Calculated properties

With ωB97M-V//r²SCAN+rVV10, we obtain for the reaction O-SiH2(NHtBu)* + H2O → O-SiH2(OH)* + tBuNH2 (co-reactant's ligand exchange; following O-H* + SiH2(NHtBu)2 → O-SiH2(NHtBu)* + tBuNH2; the grafted Si is bonded to two O of the surface) on hydroxylated monoclinic HfO2(-111), with 2.3 terminal OH and 2.3 bridging OH per nm² (1.31 nm² cell) (remark: not checked against measurements) an adsorption energy before reaction (negative if bound) of -1.37 eV and a reaction energy (from the separated reactants to the separated products, at the best site found) of -0.48 eV. With HSE06-D3(BJ)//r²SCAN+rVV10, we obtain for the reaction O-TaCl3(OH)* + H2O → O-TaCl2(OH)2* + HCl (co-reactant's ligand exchange; following O-H* + TaCl5 → O-TaCl4* + HCl and then O-TaCl4* + H2O → O-TaCl3(OH)* + HCl; the grafted Ta is bonded to one O and one OH of the surface) on α-cristobalite SiO2(101) with 4.9 single silanols per nm² (1.63 nm² cell) (remark: not checked against measurements; includes a rearrangement of the surface) an adsorption energy before reaction (negative if bound) of -1.03 eV. Calculations on the ligand transfer F* + BCl3 → Cl* + BFCl2, which hands Cl to a top La atom (originally bonded to 9 F; already with 2 Cl in place of as many F) on LaF3(0001) (surface unit cell of 1.33 nm²) with ωB97M-V//r²SCAN+rVV10 (remark: not checked against measurements; other bonds change too) yield an adsorption energy before reaction (negative if bound) of -1.32 eV, a reaction energy (from the separated reactants to the separated products) of -0.79 eV, a reaction energy (from the separated reactants to the adsorbed products, before desorption) of -1.24 eV and a desorption energy of the gaseous product of 0.44 eV. With r²SCAN+rVV10, we obtain for the reaction In(CH3)3(g) → In(CH3)2* + CH3* (dissociative adsorption) at the two atoms of one dimer (bare As and bare As) on adsorbate-free c(4×4)β GaAs(001) (dimer in the middle position of its block, in-plane cell area 1.28 nm²) (remark: not checked against measurements) an adsorption energy before reaction (negative if bound) of -0.61 eV and a reaction energy (from the separated reactants to the product) of -1.45 eV. With HSE06-D3(BJ)//r²SCAN+rVV10, we obtain for the reaction B(CH3)3(g) → B(CH3)2* + CH3* (dissociative adsorption) at neighbouring atoms of two dimers in one row (bare Si and bare Si) on Si(001)-(2×1):H surface, apart from the reacting sites (surface cell area 2.36 nm²) (remark: not checked against measurements) an adsorption energy before reaction (negative if bound) of -0.57 eV and a reaction energy (from the separated reactants to the product) of -2.39 eV. Calculations on the reaction N-H* + Zr(MeCp)2Me(OMe) → N-Zr(MeCp)2(OMe)* + CH4 (first ligand exchange) on β-Si3N4(0001) with respective NH2 and NH surface densities of 6.0 and 6.0 nm⁻² (1.50 nm² surface cell) with HSE06-D3(BJ)//r²SCAN+rVV10 with a ωB97M-V cluster correction (remark: not checked against measurements) yield an adsorption energy before reaction (negative if bound) of -0.82 eV, a reaction energy (from the separated reactants to the separated products) of -1.17 eV, a reaction energy (from the separated reactants to the adsorbed products, before desorption) of -1.36 eV and a desorption energy of the gaseous product of 0.19 eV. Calculations on the reaction OH* + phenol → OPh* + H2O (surface group's replacement) on hydroxylated bixbyite In2O3(111) with 3.4 bridging OH/nm² (surface cell area 1.78 nm²) with RPBE//r²SCAN+rVV10 (remark: not checked against measurements) yield an adsorption energy before reaction (negative if bound) of 0.14 eV and a reaction energy (from the separated reactants to the separated products, at the best site found) of 0.47 eV. Calculations on the etch step F2(g) → F (on a further Si) + F (on the site's own Si), with the surface's Ge-Si and Si-Ge parted (the first reaction of F2 near the Si-Si back bond of (*Ge)(*Si)SiF2; once the site has reacted with 1 F2) on Si0.5Ge0.5(100)(2×1) with two F per dimer (one on each atom) (at a site with one Si that starts bonded to F at 1.59, F at 1.59, Si at 2.34 and Ge at 2.38 Å, 1.22 nm² cell) with HSE06-D3(BJ)//r²SCAN+rVV10 (remark: not checked against measurements; one random arrangement of the alloy) yield an adsorption energy before reaction (negative if bound) of -0.01 eV and a reaction energy (from the separated reactants to the product) of -6.90 eV. With RPBE//r²SCAN+rVV10, we obtain for the reaction NH3(g) + H* → NH2* + H2(g) (exchange with a surface group; the two bonds swap partners) at a surface Si atom on SiC (4H polytype, (11-20) face, H-covered) (1.07 nm² surface cell) (remark: not checked against measurements) an adsorption energy before reaction (negative if bound) of 0.04 eV, a reaction energy (from the separated reactants to the separated products) of -0.03 eV, a reaction energy (from the separated reactants to the adsorbed products, before desorption) of -0.01 eV and a desorption energy of the gaseous product of -0.02 eV. Calculations on the etch step (*Ge)2Ge(OH)2 + HF(g) → (*Ge)GeF(OH)2 + *GeH (HF breaking the Ge-Ge back bond; once the site has reacted with 1 H2O) on (111) surface of germanium with every outermost atom terminated by a single hydrogen atom (1.25 nm² supercell) with rev-vdW-DF2//r²SCAN+rVV10 (remark: not checked against measurements) yield an adsorption energy before reaction (negative if bound) of -0.59 eV, a reaction energy (from the separated reactants to the product) of -0.03 eV and a reaction energy (from the separated reactants to the product, at the best site found) of -0.06 eV. Calculations on the reaction O-H* + SnMe(NMe2)3 → O-SnMe(NMe2)2* + HNMe2 (first ligand exchange) on hydroxylated rutile SnO2(110), with 4.7 terminal OH and 4.7 bridging OH per nm² (1.29 nm² cell) with HSE06-D3(BJ)//r²SCAN+rVV10 (remark: not checked against measurements; sensitive to the slab's thickness) yield an adsorption energy before reaction (negative if bound) of -1.13 eV, a reaction energy (from the separated reactants to the separated products) of -1.25 eV, a reaction energy (from the separated reactants to the separated products, at the best site found) of -1.29 eV, a reaction energy (from the separated reactants to the adsorbed products, before desorption) of -1.80 eV and a desorption energy of the gaseous product of 0.54 eV. With ωB97M-V//r²SCAN+rVV10 with a CCSD(T) cluster correction, we obtain for the reaction CH3(g) + H* → CH4(g) (abstraction by a radical) at a surface C atom on H/diamond(110) (surface cell area 1.07 nm²) (remark: not checked against measurements) an adsorption energy before reaction (negative if bound) of -0.15 eV, a reaction energy (from the separated reactants to the separated products) of -0.35 eV, a reaction energy (from the separated reactants to the adsorbed products, before desorption) of -0.52 eV and a desorption energy of the gaseous product of 0.18 eV. Calculations on the reaction O-H* + SiMe2(OMe)2 → O-SiMe2(OMe)* + MeOH (first ligand exchange) on hydroxylated α-Al2O3(0001), with 15.3 bridging OH per nm² (1.37 nm² cell) with r²SCAN+rVV10 (remark: not checked against measurements) yield an adsorption energy before reaction (negative if bound) of -0.82 eV, a reaction energy (from the separated reactants to the separated products) of -0.12 eV, a reaction energy (from the separated reactants to the separated products, at the best site found) of -0.24 eV, a reaction energy (from the separated reactants to the adsorbed products, before desorption) of -0.84 eV and a desorption energy of the gaseous product of 0.72 eV. With rev-vdW-DF2//r²SCAN+rVV10, we obtain for the ligand transfer F* + Al(CH3)3 → CH3* + AlF(CH3)2, which hands CH3 to a top Sc atom (originally bonded to 5 F; already with 1 CH3 in place of as many F) on fivefold site of ScF3(100) (surface unit cell of 1.62 nm²) (remark: not checked against measurements) an adsorption energy before reaction (negative if bound) of -1.49 eV, a reaction energy (from the separated reactants to the separated products) of 1.30 eV, a reaction energy (from the separated reactants to the adsorbed products, before desorption) of -0.55 eV and a desorption energy of the gaseous product of 1.85 eV. With HSE06-D3(BJ)//r²SCAN+rVV10, we obtain for the etch step *AlF + HF(g) → *AlF-F + H (on 1 N) (HF splitting its H-F bond) on AlN(0001) with 3/4 ML F, relative to top-layer Al (at a site with one Al that starts bonded to F at 1.67, N at 1.91, N at 1.93 and N at 1.93 Å, 1.00 nm² cell) (remark: not checked against measurements; the polar slab has an unscreened field) an adsorption energy before reaction (negative if bound) of -1.39 eV and a reaction energy (from the separated reactants to the product) of -0.91 eV. With RPBE//r²SCAN+rVV10, we obtain for the etch step (*N)(*O)2SiF + H2O(g) → (*O)2SiF(OH) + *NH (H2O breaking the Si-N back bond) on amorphous Si2N2O with 1.7 NH2, 3.4 OH and 3.4 NH per nm² (at the Si that starts bonded to F at 1.59, O at 1.62, O at 1.62 and N at 1.70 Å, whose 1.70 Å bond breaks, 1.18 nm² cell) (remark: not checked against measurements; one patch of a glass that a learned potential made; one site of one small amorphous model; the surface is metastable, as it has a lower form) an adsorption energy before reaction (negative if bound) of -0.44 eV. Calculations on the reaction AsH2C(CH3)3(g) → AsHC(CH3)3* + H* (dissociative adsorption) at the two atoms of one dimer (bare As and bare As) on clean InAs(001) beta2(2x4) (at a top dimer, A_cell = 2.96 nm²) with rev-vdW-DF2//r²SCAN+rVV10 (remark: not checked against measurements; the adsorbed state is at another site) yield an adsorption energy before reaction (negative if bound) of -0.82 eV. Calculations on the ligand transfer F* + In(CH3)3 → CH3* + InF(CH3)2, which hands CH3 to a top Al atom (originally bonded to 5 F) on fivefold-coordinated site on the α-AlF3 (01-12) surface (surface unit cell of 1.92 nm²) with rev-vdW-DF2//r²SCAN+rVV10 (remark: not checked against measurements) yield an adsorption energy before reaction (negative if bound) of -1.59 eV, a reaction energy (from the separated reactants to the separated products) of 1.39 eV, a reaction energy (from the separated reactants to the adsorbed products, before desorption) of -1.01 eV and a desorption energy of the gaseous product of 2.40 eV. Calculations on the reaction O-H* + AlCl3 → O-AlCl2* + HCl (first ligand exchange) on anatase TiO2(001) ALD starting surface with 4.7 terminal hydroxyls (OH) per nm² (surface cell area 1.28 nm²) with r²SCAN+rVV10 (remark: not checked against measurements) yield an adsorption energy before reaction (negative if bound) of -2.22 eV, a reaction energy (from the separated reactants to the separated products) of -1.63 eV, a reaction energy (from the separated reactants to the adsorbed products, before desorption) of -1.97 eV and a desorption energy of the gaseous product of 0.33 eV. With r²SCAN+rVV10, we obtain for the ligand transfer F* + Zn(C2H5)2 → C2H5* + ZnF(C2H5), which hands C2H5 to a top Li atom (originally bonded to 5 F) on LiF(100) (1.18 nm² cell) (remark: not checked against measurements) an adsorption energy before reaction (negative if bound) of -0.51 eV and a reaction energy (from the separated reactants to the separated products) of 2.53 eV. Calculations on the reaction H2(g) + C2H5* → H* + C2H6(g) (exchange with a surface group; the molecule's H atom bonds to the surface group's C atom, and the rest of the molecule stays on the surface) at a surface In atom on otherwise adsorbate-free InN(10-10) surface (H bonded to a neighbouring N, A = 1.61 nm² per cell) with r²SCAN+rVV10 (remark: not checked against measurements) yield an adsorption energy before reaction (negative if bound) of -0.15 eV, a reaction energy (from the separated reactants to the separated products) of 0.19 eV, a reaction energy (from the separated reactants to the adsorbed products, before desorption) of -0.23 eV and a desorption energy of the gaseous product of 0.41 eV. Calculations on the reaction N-Ti(C5H5)(NMe2)2* + NH3 → N-Ti(C5H5)(NH2)(NMe2)* + HNMe2 (co-reactant's ligand exchange; following N-H* + TiCp(NMe2)3 → N-Ti(C5H5)(NMe2)2* + HNMe2; the grafted Ti is bonded to one N of the surface) on TiN(111), with a full layer of NH in the places of the next N (surface cell area 0.93 nm²) with r²SCAN+rVV10 (remark: not checked against measurements) yield an adsorption energy before reaction (negative if bound) of -0.44 eV, a reaction energy (from the separated reactants to the separated products) of 0.13 eV, a reaction energy (from the separated reactants to the separated products, at the best site found) of -0.47 eV, a reaction energy (from the separated reactants to the adsorbed products, before desorption) of -0.31 eV and a desorption energy of the gaseous product of 0.44 eV. With HSE06-D3(BJ)//r²SCAN+rVV10, we obtain for the reaction H2S → SH* + H* (dissociative adsorption) on bare MgO film surface, (100) orientation (surface cell area 1.41 nm²) (remark: not checked against measurements) an adsorption energy before reaction (negative if bound) of -0.49 eV and a reaction energy (from the separated reactants to the product) of -0.82 eV. Calculations on the reaction NH2N(CH3)2(g) → NH2* + N(CH3)2* (dissociative adsorption; NH2 goes to the N atom and N(CH3)2 to the Ga atom) at two bonded surface atoms (bare Ga and bare N) on bare GaN(10-10) surface (surface cell area 1.32 nm²) with r²SCAN+rVV10 (remark: not checked against measurements) yield an adsorption energy before reaction (negative if bound) of -2.32 eV and a reaction energy (from the separated reactants to the product) of -2.19 eV.